## AcOH (F4̄3m, no. 216), substitutional arsenic on the oxygen site (As_O), 1 of 8 replaced
DFT (r2SCAN) results
lattice constant a: 6.030 Å
average distance from the impurity site to the 4 nearest atoms: 2.824 Å
change in average atomic volume: 6.731 %

## SnZnCu₂SSe₃ (P1, no. 1), substitutional bromine on the sulfur site (Br_S), 1 of 4 replaced
optB86b-vdW results
remark: doubtful: it includes the strain energy of another functional's geometry
substitution energy: 0.41 eV

## InZn₂LaMg (I4̄m2, no. 119), substitutional germanium on the indium site (Ge_In), 1 of 5 replaced
r2SCAN+SOC results
density of electronic states g(E) within roughly 0.4 eV on either side of the Fermi level: 0.452 states/eV per atom

## BiSbSSe2 (Pm)
r2SCAN+D3(BJ) results
average volume per atom: 27.1 A^3/atom

## Co₄VHf (F4̄3m, no. 216), substitutional scandium on the hafnium site (Sc_Hf), 1 of 4 replaced
DFT (PBEsol) results
density of electronic states g(E) within roughly 0.4 eV on either side of the Fermi level: 1.601 states/eV per atom
near-EF spin polarization: -12.98 %
maximum atom-resolved spin moment: 0.424 μ_B

## Cr₂PbK₂O₈ (R3̄m, no. 166), neutral native lead interstitial (Pbᵢ), cell size N_atoms = 26
DFT (r2SCAN) results
total spin moment ms of the cell: 2 μ_B
maximum atom-resolved spin moment: 0.767 μ_B

## Zr2Ga (P63/mmc), neutral Ga vacancy, 36-atom cell
DFT (r2SCAN) results
mean outward NN displacement Δr around the defect: -0.011 Å
largest displacement of a host atom: 0.262 Å

## Cs₂TeCl₄I₂ (I4/mmm, no. 139), neutral iodine antisite on the tellurium site (I_Te), 36-atom supercell, elemental reference states
DFT (r2SCAN) results
ΔEf: 2.80 eV

## SnAgSb (F4̄3m, no. 216), (110) surface, thickness t = 7.1 Å
TASK results
electron affinity χ: 3.97 eV

## Sn₆Co₄Mg (I4̄2m, no. 121)
SevenNet-l3i5 (machine-learned potential) results
remark: without LO-TO splitting
top zone-centre optical mode: 221 cm⁻¹

## TiSrO₃ (P2₁/m, no. 11)
TM results
computed VBM–CBM gap: 4.00 eV
measured: TiSrO3 (cubic perovskite): band gap 3.25 eV (indirect)

## MoTiV₂O₈ (Immm, no. 71), (010) surface, thickness t = 9.8 Å
DFT-LDA results
density of electronic states g(E) within roughly 0.2 eV on either side of the Fermi level: 0.546 states/eV per atom
near-EF spin polarization: 30.44 %
maximum atom-resolved spin moment: 1.554 μ_B

## ZnCo₃ (P6̄m2, no. 187), (112̄0) surface, thickness t = 6.3 Å
DFT (r2SCAN) results
magnetic moment: 1.33 μB per atom

## Co3Ni5 (Cmmm)
DFT (r2SCAN) results
magnetic moment: 1.16 μB per atom

## RbInPo (Cmcm), (001) surface, 8.3 Å film
hybrid DFT (HSE06) results
computed VBM–CBM gap: 0.98 eV

## B-Ta₂O₅
mBJ results
computed largest Eg near the Fermi energy: 4.404 eV
computed occupied-unoccupied gap: 4.404 eV
measured: Ta2O5 (phase not stated): band gap 4.2 eV (300 K)